First-principles data

| Crystal | Space group | Method | Remark | Result |
|---|---|---|---|---|
| Ca3BBiO3 | P63/mmc | DFT (LDA) | - | hole mass (harmonic mean over directions) 0.486 m_e |
| ordered W0.5Mo0.5O3 | R3m | AM05 | - | hole mass (harmonic mean over directions) 1.678 m_e |
| PdV2SrO8 | P-3 | DFT-r2SCAN | - | hole mass (harmonic mean over directions) 3.023 m_e |
| NaIn3Sb2Te2 | P-4m2 | r²SCAN+SOC | doubtful: the gap is so narrow that the bands may be inverted | hole mass (harmonic mean over directions) 0.116 m_e |
| Mg2CdZnSeS3 | Cm | r²SCAN+D3(BJ) | - | hole mass (harmonic mean over directions) 0.515 m_e; energy of mixing from Mg2CdZnSe4 and Mg2CdZnS4 in the I-42m structure 3.699 meV/atom |
| AlInZnS4 | I-4 | DFT-r2SCAN | doubtful | hole mass (harmonic mean over directions) 0.605 m_e |
| BiAlCl6 | P312 | rVV10 | - | hole mass (harmonic mean over directions) 2.245 m_e; shear modulus (Hill average) 5.16 GPa; Young's modulus (Hill average) 13.88 GPa; elastic constant C11 35.43 GPa; elastic constant C12 19.26 GPa |
| ordered Rb0.5Na0.5MgAs | P4mm | DFT-HSE06 | doubtful | hole mass (harmonic mean over directions) 0.605 m_e |
| ordered Sn0.1Ge0.3Si0.6 | Imm2 | DFT-r2SCAN | doubtful: the gap is so narrow that the bands may be inverted | hole mass (harmonic mean over directions) 0.173 m_e |
| MgGeAs2O8 | C2/m | DFT-r2SCAN | doubtful | hole mass (harmonic mean over directions) 2.003 m_e |
| Lu2O2S | P63/mmc | DFT-PBEsol | - | hole mass (harmonic mean over directions) 1.057 m_e; shear modulus (Hill average) 70.04 GPa; Young's modulus (Hill average) 179.4 GPa; elastic constant C11 224.7 GPa; elastic constant C12 106.8 GPa |
| Li3AgI4 | I-42m | PBEsol+D3(BJ) | - | hole mass (harmonic mean over directions) 0.887 m_e |
| BeMg3N2O | P4/mmm | rMGGAC | doubtful | hole mass (harmonic mean over directions) 1.210 m_e |
| ordered In0.2Ga0.8As0.8P0.2 | Imm2 | DFT-r2SCAN | - | hole mass (harmonic mean over directions) 0.135 m_e |
| BiAgF4 | I41/amd | DFT-r2SCAN | - | hole mass (harmonic mean over directions) 6.655 m_e |
| ordered SiSe1.5S0.5 | C2 | DFT-PBEsol | - | hole mass (harmonic mean over directions) 0.889 m_e; shear modulus (Hill average) 16.14 GPa; Young's modulus (Hill average) 39.40 GPa; highest zone-centre vibration of the computed cell 498.5 cm⁻¹; energy of mixing from SiS2 and SiSe2 in the I-42d structure 4.594 meV/atom; Poisson's ratio (Hill average) 0.221 |
| PbCdTeO6 | P312 | DFT-r2SCAN | doubtful | hole mass (harmonic mean over directions) 1.425 m_e |
| BiSbTe2I2 | Pm | GLLB-SC | - | hole mass (harmonic mean over directions) 0.756 m_e |
| Al3Ga4N7 | R3m | DFT-PBEsol | - | hole mass (harmonic mean over directions) 0.589 m_e; shear modulus (Hill average) 110.6 GPa; Young's modulus (Hill average) 278.9 GPa; elastic constant C11 376.5 GPa; elastic constant C12 119.0 GPa |
| Zn5MgS2Te4 | Cm | HISS | doubtful | hole mass (harmonic mean over directions) 0.312 m_e |
| ScTlSnBr6 | P312 | DFT-r2SCAN | doubtful | hole mass (harmonic mean over directions) 2.726 m_e |
| KCaSb | P4/nmm | rVV10 | - | hole mass (harmonic mean over directions) 2.330 m_e; shear modulus (Hill average) 9.35 GPa; Young's modulus (Hill average) 24.26 GPa; elastic constant C11 38.96 GPa; elastic constant C12 4.92 GPa |
| Mg2Pb3S5 | R-3m | rev-vdW-DF2 | - | hole mass (harmonic mean over directions) 0.278 m_e |
| InSc3YN5 | Imm2 | DFT-r2SCAN | - | hole mass (harmonic mean over directions) 0.462 m_e |